DFT results

According to r²SCAN, Co4Ni3 (space group P63/m) has a volume scaling exponent of the magnetic moment of 0.46 and a modulus of hydrostatic compression of 225 GPa.
According to r²SCAN, Co2 Y6 Zn1 (space group Immm) has a volume scaling exponent of the magnetic moment of 2.01 and a modulus of hydrostatic compression of 52.3 GPa.
According to r²SCAN, Ag6 F12 Sb1 (space group R-3) has a volume scaling exponent of the magnetic moment of -0.06 and a modulus of hydrostatic compression of 45.9 GPa.
According to r²SCAN, C2 Cr1 La1 (space group Amm2) has a volume scaling exponent of the magnetic moment of 1.22 and a modulus of hydrostatic compression of 125 GPa.
According to r2SCAN+rVV10, Bi1 La2 Mg1 (space group P4/mmm) has a volume scaling exponent of the magnetic moment of 0.40 and a modulus of hydrostatic compression of 45.4 GPa.
At the r²SCAN level, Ga3 Ni1 V12 (space group Pmmm) shows a volume scaling exponent of the magnetic moment of 8.47 and a modulus of hydrostatic compression of 158 GPa.
According to r²SCAN, FePt6Zn5 (space group Immm) has a volume scaling exponent of the magnetic moment of 0.32 and a modulus of hydrostatic compression of 199 GPa.
At the r2SCAN+U level, Sr2La3CuFe4O15 (space group R-3m) shows a volume scaling exponent of the magnetic moment of 0.15 and a modulus of hydrostatic compression of 179 GPa.
According to r²SCAN, As1 Ba2 Rh4 Sb3 (space group P-4m2) has a volume scaling exponent of the magnetic moment of 1.77 and a modulus of hydrostatic compression of 94.6 GPa.
According to r²SCAN, Ni5 Ti6 V1 (space group P2/m) has a volume scaling exponent of the magnetic moment of 2.49 and a modulus of hydrostatic compression of 146 GPa.
At the r²SCAN level, C36 HfZn2 (space group P63/mmc) shows a volume scaling exponent of the magnetic moment of 0.22 and a modulus of hydrostatic compression of 122 GPa.
At the r²SCAN level, CrMnAl2 (space group P4mm) shows a volume scaling exponent of the magnetic moment of 1.63 and a modulus of hydrostatic compression of 93.1 GPa.
According to r²SCAN, double perovskite Ba2YReO6 has a volume scaling exponent of the magnetic moment of 0.07 and a modulus of hydrostatic compression of 154 GPa.
According to r²SCAN, YSc5In4 (space group P4/mmm) has a volume scaling exponent of the magnetic moment of 0.25 and a modulus of hydrostatic compression of 64.6 GPa.
At the r2SCAN+U level, Dy5Mo2O12 (space group C2) (remark: 4f moments left out) shows a volume scaling exponent of the magnetic moment of 5.29 and a modulus of hydrostatic compression of 167 GPa.
According to r²SCAN, Ag1 Ge2 La1 Mn1 (space group I-4m2) has a volume scaling exponent of the magnetic moment of 0.31 and a modulus of hydrostatic compression of 85.8 GPa.